DFT results

[r²SCAN] ordered Mg0.5Zn0.5SnAs2 [I-4], tin-site lead (Pb_Sn) (site 1 of 2), 1/10 substitution: lattice parameter a = 5.970 angstrom, cell parameter along the c axis = 11.94 angstrom, mean distance between the dopant and its 4 nearest neighbours = 2.703 angstrom, per-atom volume change ΔV/V0 = 0.534 %
[HSE06+D3] Cu2SnCl6 [R-3], freestanding sheet, layer count 1: nearest-neighbor distance averaged over all atoms = 2.281 angstrom, distance between the outermost atomic planes = 2.878 angstrom, lattice parameter a = 6.447 angstrom
[GGA-PBEsol] HfGeTe, (100) surface slab, ~10 Å thick, outermost Ge replaced by Sn (remark: doubtful): density of states within about 0.2 eV of the Fermi energy = 0.303 states/eV per atom
[GGA-PBEsol] ScTi2Sb [Cmcm]: volume per atom = 19.5 Å^3/atom
[MS-PBEl] ordered OsSbTe0.25S0.75 [P1] (remark: doubtful: it includes the strain energy of another functional's geometry): E_mix (ref. OsSbTe and OsSbS, both P21/c) = 47.55 meV/atom
[SOGGA] YNbSi [P4/nmm], (100) face, film thickness 5.9 Å: work function = 3.60 eV
[r2SCAN+D3(BJ)] NaHgPO4 [Cmcm], phosphorus-site germanium (Ge_P), 1/4 substitution: net spin magnetization integrated over the cell = 1 μ_B, largest on-site spin moment = 0.266 μ_B
[SevenNet-l3i5 (machine-learned potential)] BaSrPtGe [R3m]: formation energy per atom = -0.81 eV atom⁻¹
[PBEsol+DMFT] ZrRuCoGa [F-43m], cobalt-site manganese (Mn_Co), 12.5% Mn doping: max. long-lived d moment (PM state) = 2.724 μ_B, largest equal-time local magnetic moment of any d shell = 3.065 μ_B
[r²SCAN] CaCoGa4 [Cmcm], gallium-site germanium (Ge_Ga) (4-fold site), 12.5% Ge doping: density of states within about 0.4 eV of the Fermi energy = 0.418 states/eV per atom
[SG4] AgCuAl3 [I4mm] (remark: doubtful): density of states within about 0.4 eV of the Fermi energy = 0.339 states/eV per atom
[optB86b-vdW] ordered Sn0.25Si0.25Ge0.5 [Pmc21] (remark: doubtful: it includes the strain energy of another functional's geometry): formation energy per atom = 0.08 eV atom⁻¹
[r²SCAN] Mn2ZnGa [P4/mmm], In substituting for Ga, 1 in 8: density of states within about 0.4 eV of the Fermi energy = 0.565 states/eV per atom, spin polarization near EF = -35.40 %, net spin magnetization integrated over the cell = 55.25 μ_B, largest on-site spin moment = 3.636 μ_B
[GGA-PBEsol] AuSn4Sb [C2/c], (001) face, film thickness 8.8 Å: work function = 4.18 eV
[HSE12] ordered Al0.5Ga0.5P0.5Sb0.5 [Pm] (remark: doubtful: it includes the strain energy of another functional's geometry): E_mix (ref. Ga2PSb and Al2PSb, both Pmn21) = 1.896 meV/atom
[r²SCAN] Ti2Co3Sn2 [R3m], cobalt-site nickel (Ni_Co) (site 3 of 3), 1/12 substitution (remark: doubtful: the cells may be in different spin or electronic states, so their differences needn't come from the stated change): ΔE_sub = -0.14 eV
[r²SCAN] InMnF3 [Ama2], (100) face, film thickness 8.1 Å (remark: not the ground state): ionisation energy = 5.36 eV
[r²SCAN] Pd4Ni2Ge2Si [Amm2]: lattice parameter a = 3.517 angstrom, unit-cell edge length b = 10.88 angstrom, cell parameter along the c axis = 6.409 angstrom, mass per unit volume = 9.703 g cm⁻³, nearest-neighbor distance averaged over all atoms = 2.411 angstrom, shortest interatomic distance = 2.339 angstrom
[GGA-PBEsol] MgZn2P2, (11-20) surface slab, film thickness ~8 Å, plane indexed on the ordered lattice: ionisation energy = 4.64 eV
[GGA-PBEsol] Ag5Se [P-62m], selenium-site phosphorus (P_Se), 1/6 substitution: density of states within about 0.4 eV of the Fermi energy = 0.187 states/eV per atom
[GGA-PBEsol] scheelite-type CsTcO4 [I41/a], (100) surface, 9.0 Å film: EA = 4.28 eV
[DFT-LDA] Ge10Si5C [P1], neutral germanium monovacancy (V_Ge) (site 5 of 10), 32-site supercell, all Δμ = 0 relative to the elemental phases (remark: doubtful: it includes the strain energy of another functional's geometry): formation energy E_f = 2.77 eV
[r2SCAN+D3(BJ)-ATM] MgCd2STe2 [Cm] (remark: doubtful): hole conductivity effective mass (directional harmonic mean) = 0.344 mₑ
[HSEsol] Hf4SeS [P-6m2]: density of states within about 0.4 eV of the Fermi energy = 0.365 states/eV per atom
[GGA-PBEsol] ordered Rb0.5K0.5Na0.5Li0.5Te [Pmm2]: E_mix (ref. K2NaLiTe2 and Rb2NaLiTe2, both P-4m2) = 2.772 meV/atom
[HSE] YCo2Ge2 [Cmme], cobalt-site aluminum (Al_Co) (5-fold site), 1/12 substitution: ΔE_sub = -0.08 eV
[PBEsol+DMFT] Ni6Zn2C [Fm-3m], (111) face, film thickness 8.3 Å: max. long-lived d moment (PM state) = 0.084 μ_B, largest equal-time local magnetic moment of any d shell = 1.004 μ_B, quasiparticle mass enhancement 1/Z = 1.351
[r²SCAN] CsMoTeO6 [P312], (11-20) surface, 8.0 Å film: surface formation energy = 0.32 J m⁻²
[GGA-PBEsol] LaPtAuGa2 [P4/nmm], (110) face, film thickness 4.4 Å: work function = 3.44 eV
[r2SCAN+SOC] Ca2Pd4InSn [P-3m1], (10-10) face, film thickness 3.9 Å: work function = 3.35 eV
[GGA-PBEsol] KCrO2 (potassium chromite) [C2/m], chromium-site platinum (Pt_Cr), 1/8 substitution (remark: doubtful: the run may have ended in a false, metastable or unconverged electronic or spin state): net spin magnetization integrated over the cell = 2.001 μ_B
[r2SCAN+D3(BJ)] ZrPtSe2Te2 [P-3m1], neutral Se vacancy, 24-atom cell: density of states within about 0.4 eV of the Fermi energy = 0.373 states/eV per atom